Computed values

Calculations on Y4BiAsTe2 [P2/m] with r²SCAN+rVV10 yield a C11 of 117 GPa, a C12 of 33.7 GPa, a C13 of 50.0 GPa, a C22 of 121 GPa, a C23 of 50.6 GPa and a C33 of 106 GPa.

Calculations on La4Co3MnO12 [No. 2] with r²SCAN+U yield a C45 of 0.8 GPa, a C46 of 0.9 GPa and a C56 of 0.8 GPa.

Calculations on C20H22N2NiO10S2 [No. 2] with r²SCAN+rVV10 yield a C44 of 22.4 GPa, a C55 of 15.5 GPa, a C66 of 14.7 GPa, a C14 of 0.4 GPa, a C15 of -0.9 GPa and a C16 of -2.3 GPa.

With DFT (r2SCAN), we obtain for K2Zn3(SeO3)4 [No. 15] a C46 of -3.0 GPa.

Calculations on YFeGe2O7 [C2/m] with r²SCAN+U yield a C46 of -27.6 GPa.

With DFT (r2SCAN), we obtain for Cr3PdP4 [Pm] a C46 of 7.9 GPa.

Calculations on Sr5Au2In [No. 140] with DFT (r2SCAN) yield a C11 of 43.1 GPa, a C12 of 26.9 GPa, a C13 of 20.8 GPa, a C33 of 40.8 GPa, a C44 of 13.4 GPa and a C66 of 18.4 GPa.

With DFT (r2SCAN), we obtain for BaSrSi [No. 62] a C44 of 18.1 GPa, a C55 of 16.3 GPa and a C66 of 21.3 GPa.

Calculations on LaMgSi [No. 139] with DFT (r2SCAN) yield a C11 of 112 GPa, a C12 of 44.0 GPa, a C13 of 23.2 GPa, a C33 of 120 GPa, a C44 of 34.8 GPa and a C66 of 64.1 GPa.

With DFT (r2SCAN), we obtain for BaPd4Si2 [No. 136] a C11 of 132 GPa, a C12 of 95.7 GPa, a C13 of 103 GPa, a C33 of 166 GPa, a C44 of 62.6 GPa and a C66 of 48.3 GPa.

With DFT (r2SCAN), we obtain for Y2Si [No. 12] a C46 of -6.7 GPa.

With DFT (r2SCAN), we obtain for SrGeRuO5 [No. 15] a C11 of 199 GPa, a C12 of 79.4 GPa, a C13 of 58.9 GPa, a C22 of 255 GPa, a C23 of 79.9 GPa and a C33 of 244 GPa.

Calculations on Cu3NbSeS3 [No. 160] with DFT (r2SCAN) yield a C11 of 74.2 GPa, a C12 of 21.0 GPa, a C13 of 29.5 GPa, a C33 of 72.4 GPa, a C44 of 34.6 GPa and a C14 of 8.8 GPa.

With DFT (r2SCAN), we obtain for ZrAu2Zn6 [No. 12] a C46 of 14.2 GPa.

With r²SCAN+rVV10, we obtain for BaLa5P6 [C2/m] a C44 of 43.9 GPa, a C55 of 44.0 GPa, a C66 of 34.5 GPa, a C15 of -13.4 GPa, a C25 of 13.8 GPa and a C35 of 0.4 GPa.

With DFT (r2SCAN), we obtain for NiAu5 [C2/m] a C44 of 42.5 GPa, a C55 of 30.0 GPa, a C66 of 41.6 GPa, a C15 of -19.9 GPa, a C25 of -2.0 GPa and a C35 of 23.3 GPa.